one-shot HSE06 on r²SCAN+rVV10 orbitals and geometries run on isolated slab with 6 metal-atom layers built from bulk ferroelectric Pca21 HfO2 in the (001) orientation, polar axis along c, 1×2 supercell (52 Å²) with 2 OH⁻ adsorbed on the positive surface and 2 H⁺ on the negative, 1 Zr substituting for Hf in the negative surface's outermost cation layer (remark: not checked against measurements) finished: solution energy (taking up monoclinic ZrO2 and giving off monoclinic HfO2) = -0.126 eV per Zr